We ran r2SCAN on the (2 2 1) face of Ga4 N13 P3 Si3 in #218 (remark: perhaps lowered by a distortion) and found that its surface energy σ is 2.3 J m⁻².

We ran r2SCAN on the (1 1 1) face of O6 Pt1 Te1 Zn1 in #102 (remark: may be polar) and found that its surface energy σ is 1.4 J m⁻².

When the (101̄0) face of Sb1 Te2 in #164 is calculated with r2SCAN+rVV10, the surface energy σ is 0.3 J m⁻².

When the (101̄4) face of Ag1 Te3 in #166 is calculated with r2SCAN, the surface energy σ is 0.1 J m⁻².

We ran r2SCAN on the (1 0 1) face of Si10 Ta2 W3 in #12 and found that its surface energy σ is 2.3 J m⁻².

We ran r2SCAN on the (1 1 6) face of N2 O1 Sn1 Zn2 in #119 and found that its surface energy σ is 1.5 J m⁻².

We ran r2SCAN+rVV10 on the (011̄2) face of Bi3 I6 Te2 Tl1 in #166 and found that its surface energy σ is 0.2 J m⁻².

We ran r2SCAN on the (3 1 0) face of spinel ZnIn₂O₄ in #227 (remark: may be polar) and found that its surface energy σ is 1.3 J m⁻².

We ran r2SCAN on the (112̄0) face of Na1 O3 V1 in #161 and found that its surface energy σ is 0.8 J m⁻².

When the (2 1 1) face of Ge1 Te3 in #123 is calculated with r2SCAN+rVV10, the surface energy σ is 0.2 J m⁻².

We ran r2SCAN on the (011̄2) face of Bi4 Cu1 Ir7 Se8 Sn1 Te3 in #146 (remark: may be polar) and found that its surface energy σ is 0.9 J m⁻².

We ran r2SCAN on the (20-1) surface of Ba2Sr(BO3)2 in C2/c and found that its surface energy σ is 0.5 J m⁻².

When the (1 1 8) face of Be2 S5 Zn3 in #119 is calculated with r2SCAN, the surface energy σ is 0.7 J m⁻².

When the (1 0 0) face of Os1 Sb3 Th1 in #57 is calculated with r2SCAN (remark: perhaps lowered by a distortion), the surface energy σ is 1.0 J m⁻².

We ran r2SCAN on the (1 0 0) face of Be18 C14 Si5 in #115 (remark: may be polar) and found that its surface energy σ is 2.7 J m⁻².

When the (3 1 0) face of F1 N1 O1 in #62 is calculated with r2SCAN+rVV10, the surface energy σ is 0.1 J m⁻².

When the (1 0 1) face of Ag1 Ca1 La1 S1 Se2 in #62 is calculated with r2SCAN, the surface energy σ is 0.5 J m⁻².

We ran r2SCAN on the (2 1 1) face of Hf3 Mg2 O8 in #212 and found that its surface energy σ is 1.6 J m⁻².

When the (0001) face of C3 Ga1 Sr1 in #191 is calculated with r2SCAN, the surface energy σ is 0.5 J m⁻².

When the (10-1) surface of CaMnAlF7 in P2/m is calculated with r2SCAN+U, the surface energy σ is 0.6 J m⁻².

When the (224̄1) face of Mo1 N3 Ta2 in #189 is calculated with r2SCAN, the surface energy σ is 2.5 J m⁻².

We ran r2SCAN on the (0 0 1) face of Al4 Re4 W1 in #139 and found that its surface energy σ is 1.8 J m⁻².

We ran r2SCAN on the (011̄1) face of Ba1 Bi4 Ca1 Mg4 in #164 and found that its surface energy σ is 0.5 J m⁻².

We ran r2SCAN on the (10-11) surface of Rh3Sn2Ge in P-62m and found that its surface energy σ is 1.4 J m⁻².